Relaxed structures from a DFT study of an ordered monolayer of the thiol C6H6S (R-SH → RS* + ½ H2, R = phenyl) on bare β-Mo2N(001); 3.69 molecules per nm², 2 per cell

They can include metastable forms, forms that only their symmetry keeps from distorting, and reference structures, such as a clean host or a free molecule. Many lattices were held, and may come from another functional. Learned potentials proposed many of the starting structures, and made any amorphous part.

A slab (12 C, 10 H, 24 Mo, 12 N and 2 S atoms), relaxed in rev-vdW-DF2 with the first 18 atoms held:
60
Lattice="-3.0036 9.0108 0 -6.0072 0 0 0 0 30" pbc="T T F"
Mo -3.004 0 1
Mo -6.007 3.004 1
Mo -3.004 6.007 1
N -1.502 1.502 1.111
N -4.505 4.505 1.111
N -7.509 7.509 1.111
Mo 0 0 1.221
Mo -3.004 3.004 1.221
Mo -6.007 6.007 1.221
Mo -4.505 1.502 2.975
Mo -1.502 4.505 2.975
Mo -4.505 7.509 2.975
N -3.004 0 3.085
N -6.007 3.004 3.085
N -3.004 6.007 3.085
Mo -1.502 1.502 3.196
Mo -4.505 4.505 3.196
Mo -7.509 7.509 3.196
N -4.498 7.491 5.049
N -4.526 1.496 5.133
N -1.522 4.51 5.098
Mo -3.008 8.99 5.076
Mo -5.98 6.021 5.201
Mo -5.988 3.032 5.272
Mo -3.029 3.001 5.251
Mo -2.963 6.026 5.292
Mo -6.028 9.007 5.258
Mo -1.548 1.419 6.97
Mo -4.527 4.46 7.016
Mo -7.487 7.589 7.002
Mo -7.343 4.493 7.127
Mo -4.598 7.573 7.082
N -5.962 0.029 7.162
Mo -4.375 1.667 7.187
N -5.963 6.03 7.335
N -2.865 3.117 7.378
S -2.978 0.033 8.638
S -5.753 3.172 8.84
H -3.129 2.715 10.048
C -4.792 4.098 10.066
H -6.294 5.649 10.279
C -2.922 0.118 10.434
H -0.923 0.949 10.465
C -3.543 3.623 10.488
C -5.323 5.274 10.617
H -7.915 8.307 10.671
C -1.78 0.627 11.065
C -7.036 8.72 11.179
C -2.821 4.329 11.449
C -4.593 5.97 11.582
H -1.843 3.957 11.766
C -3.34 5.506 11.996
H -5.007 6.886 12.008
C -1.763 0.745 12.455
C -7.004 8.838 12.57
H -2.77 6.059 12.747
H -0.879 1.158 12.948
C -2.871 0.349 13.21
H -7.868 8.517 13.158
H -2.856 0.447 14.297

A slab (12 C, 10 H, 24 Mo, 12 N and 2 S atoms), relaxed in rev-vdW-DF2 with the first 18 atoms held:
60
Lattice="-3.0036 9.0108 0 -6.0072 0 0 0 0 30" pbc="T T F"
Mo -3.004 0 1
Mo -6.007 3.004 1
Mo -3.004 6.007 1
N -1.502 1.502 1.111
N -4.505 4.505 1.111
N -7.509 7.509 1.111
Mo 0 0 1.221
Mo -3.004 3.004 1.221
Mo -6.007 6.007 1.221
Mo -4.505 1.502 2.975
Mo -1.502 4.505 2.975
Mo -4.505 7.509 2.975
N -3.004 0 3.085
N -6.007 3.004 3.085
N -3.004 6.007 3.085
Mo -1.502 1.502 3.196
Mo -4.505 4.505 3.196
Mo -7.509 7.509 3.196
N -4.498 7.492 5.048
N -4.526 1.496 5.135
N -1.521 4.51 5.098
Mo -3.008 8.988 5.078
Mo -3.03 3.003 5.25
Mo -5.978 6.022 5.199
Mo -5.987 3.034 5.273
Mo -2.963 6.026 5.29
Mo -6.028 9.008 5.258
Mo -1.548 1.418 6.968
Mo -4.527 4.46 7.015
Mo -7.487 7.587 7.002
Mo -7.348 4.499 7.125
Mo -4.597 7.575 7.081
N -5.96 0.031 7.163
Mo -4.371 1.668 7.189
N -5.961 6.031 7.334
N -2.862 3.118 7.378
S -2.977 0.03 8.634
S -5.745 3.18 8.844
H -3.124 2.704 10.046
C -4.776 4.099 10.069
H -6.265 5.662 10.287
C -2.897 0.119 10.428
H -0.897 0.948 10.429
C -3.528 3.616 10.486
C -5.295 5.281 10.621
H -7.887 8.31 10.695
C -1.746 0.627 11.042
C -7.001 8.721 11.19
C -2.795 4.319 11.44
C -4.553 5.974 11.579
H -1.818 3.938 11.752
C -3.302 5.501 11.987
H -4.957 6.894 12.006
C -1.708 0.747 12.432
C -6.947 8.838 12.581
H -2.724 6.051 12.733
H -0.816 1.161 12.911
C -2.805 0.35 13.203
H -7.802 8.518 13.182
H -2.773 0.448 14.29

A slab (12 C, 10 H, 24 Mo, 12 N and 2 S atoms), relaxed in rev-vdW-DF2 with the first 18 atoms held:
60
Lattice="-3.0036 9.0108 0 -6.0072 0 0 0 0 30" pbc="T T F"
Mo -3.004 0 1
Mo -6.007 3.004 1
Mo -3.004 6.007 1
N -1.502 1.502 1.111
N -4.505 4.505 1.111
N -7.509 7.509 1.111
Mo 0 0 1.221
Mo -3.004 3.004 1.221
Mo -6.007 6.007 1.221
Mo -4.505 1.502 2.975
Mo -1.502 4.505 2.975
Mo -4.505 7.509 2.975
N -3.004 0 3.085
N -6.007 3.004 3.085
N -3.004 6.007 3.085
Mo -1.502 1.502 3.196
Mo -4.505 4.505 3.196
Mo -7.509 7.509 3.196
N -7.508 4.53 5.038
N -4.486 1.51 5.089
Mo -2.99 3.016 5.065
N -4.482 7.516 5.079
Mo -5.979 0.006 5.24
Mo -5.963 3.057 5.232
Mo -5.996 6.01 5.192
Mo -3.004 6.008 5.299
Mo -6.007 8.983 5.273
Mo -4.544 4.452 6.99
Mo -4.618 1.441 7.129
Mo -1.548 1.502 7.063
N -3.017 3.049 7.124
Mo -7.423 4.477 7.056
Mo -7.504 7.527 7.072
Mo -4.649 7.527 7.175
N -6.023 5.979 7.293
N -3.081 8.926 7.34
S -5.884 3.001 8.634
S -3.011 0.984 8.97
C -6.035 8.235 9.101
C -7.341 7.655 9.369
H -8.174 8.356 9.461
C -4.856 7.549 9.595
H -3.96 8.146 9.774
C -7.425 6.407 10.022
H -3.564 3.626 10.204
H -2.402 5.999 10.25
C -5.03 6.346 10.315
C -5.508 2.698 10.371
C -6.283 5.766 10.498
H -1.376 1.712 10.812
H -4.173 5.894 10.816
C -4.271 3.124 10.874
H -6.378 4.847 11.074
C -6.42 2.042 11.206
C -3.959 2.915 12.217
C -6.091 1.824 12.547
H -2.994 3.254 12.605
C -4.867 2.263 13.057
H -0.797 1.309 13.195
H -4.619 2.098 14.107
